Computed values

PBE gives BaSrBi (space group Imm2) (-2.4% equibiaxial strain in (100)) a V/N of 42 Å³/atom.
MEAM (force field) gives Fe7Co (space group P2/m) (-2% uniaxial strain parallel to [010]) an E_strain of 3.440 meV atom⁻¹ and a uniaxial tensile stress (negative in compression) of -4.643 GPa.